In6GaPAs6 (space group Imm2, orthorhombic), shear strain of +2.4% between the [010] and [001] directions by SevenNet-0+D3(BJ) (machine-learned potential) -> strain energy per atom 1.095 meV atom⁻¹, shearing stress 0.538 GPa
2H-tin(IV) sulfide, (0001) plane strained biaxially by -2.4% by SevenNet-0+D3(BJ) (machine-learned potential) -> strain energy per atom 11.51 meV atom⁻¹, average of the two in-plane principal stresses (tension taken as positive) -3.550 GPa
VMnP (space group P4/nmm, tetragonal), under biaxial strain of +3% in the (110) plane, other dimensions fixed by MACE-MPA-0 (machine-learned potential) -> strain energy per atom 28.77 meV atom⁻¹, average of the two in-plane principal stresses (tension taken as positive) 11.95 GPa
PbSnO2 (space group R3m), +1.5% biaxial strain in the (0001) plane by DFT (r2SCAN) -> strain energy per atom 2.785 meV atom⁻¹, average of the two in-plane principal stresses (tension taken as positive) 1.660 GPa
ordered In0.5Ga0.5N (space group P-4m2, tetragonal), (001) plane strained biaxially by +0.5% by GFN1-xTB (tight binding) -> strain energy per atom 0.271 meV atom⁻¹, average of the two in-plane principal stresses (tension taken as positive) 0.564 GPa
cubic barium tin oxide, [110] axis strained by +1.5%, remaining dimensions unchanged by DFT-PBEsol -> strain energy per atom 2.548 meV atom⁻¹, uniaxial stress σ (positive in tension) 4.049 GPa
LiMg7 (space group P-6m2, hexagonal), under biaxial strain of +1% in the (0001) plane, other dimensions fixed by MEAM (force field) -> strain energy per atom 1.084 meV atom⁻¹, average of the two in-plane principal stresses (tension taken as positive) 0.743 GPa
lithium niobate-type zinc metagermanate, under biaxial strain of +2% in the (10-10) plane, other dimensions fixed by rigid-ion Morse (force field) -> strain energy per atom 12.35 meV atom⁻¹, average of the two in-plane principal stresses (tension taken as positive) 9.936 GPa
willemite-II silicon nitride (space group I-43d, cubic), (111) plane strained biaxially by -1.5% by SevenNet-0 (machine-learned potential) -> strain energy per atom 8.266 meV atom⁻¹, average of the two in-plane principal stresses (tension taken as positive) -9.212 GPa
Zn2SeTe (space group P3m1), +3% uniaxial strain along [0001] by Stillinger-Weber (force field) -> strain energy per atom 6.661 meV atom⁻¹, uniaxial stress σ (positive in tension) 2.785 GPa
ZnGaPS (space group R3m), -1% biaxial strain in the (0001) plane by DFT (LDA) -> strain energy per atom 2.427 meV atom⁻¹, average of the two in-plane principal stresses (tension taken as positive) -1.961 GPa
wurtzite boron nitride, (10-10) plane strained biaxially by +2% by LAK -> strain energy per atom 14.39 meV atom⁻¹, average of the two in-plane principal stresses (tension taken as positive) 19.33 GPa
Si7C (space group P3m1), -0.8% uniaxial strain along [11-20] by Tersoff (force field) -> strain energy per atom 0.432 meV atom⁻¹, uniaxial stress σ (positive in tension) -0.995 GPa
Al3As2Sb (space group P3m1, trigonal), under uniaxial strain of -0.75% in the [0001] direction by r²SCAN+D3(BJ) -> strain energy per atom 0.550 meV atom⁻¹, uniaxial stress σ (positive in tension) -0.951 GPa
MgHgZn2Te4 (space group P-4m2), -2.25% uniaxial strain along [100] by PET-OMat-S (machine-learned potential) -> strain energy per atom 2.366 meV atom⁻¹, uniaxial stress σ (positive in tension) -1.063 GPa
Cd2SSe (space group P-4m2), -3.6% biaxial strain in the (001) plane by PET-OMAD-S (machine-learned potential) -> strain energy per atom 10.04 meV atom⁻¹, average of the two in-plane principal stresses (tension taken as positive) -1.760 GPa